With PBEsol at r2SCAN's lattice, we obtain for S on Si's site in diamond cubic Si in Fd-3m (charge +2, Td symmetry) an average S–Si bond length (4 bonds of the defect S, 64-site supercell, single k-point) of 2.424 Å.